First-principles data

compound; space group; system; method; remark; A_iso(¹⁷⁷Hf) [MHz]; ¹⁷⁷Hf anisotropic hyperfine parameter b (A∥ = a + 2b) [MHz]
HfO2; Pca21; (Ti_Hf–C_O) defect complex, charge +1, spin 1/2, on the O site with 3 Hf at a mean 2.10 Å, about C1 symmetry, nucleus: Hf with 7 O at 2.09 to 2.27 Å, 3.11 Å from the atom with the most spin; HSE; "hardly checked against measurements for such a metal; this charge is never the stable one; the electron may be partly the host's own; the isotropic part lacks core polarization"; 19.0; 1.44